{"formula": "TiSiO4", "sg": "P63mc", "case": "neutral Cu interstitial, 36-atom cell", "xc": "PBEsol", "net spin moment of the cell [μB]": 0.998, "largest spin moment on one atom [μB]": 0.286}
{"formula": "SrAgBiSe3", "sg": "P2_1/m", "case": "Hf-on-Bi substitution, 1-in-4 replacement", "xc": "AM05", "remark": "doubtful", "net spin moment of the cell [μB]": 0.287, "largest spin moment on one atom [μB]": 0.122}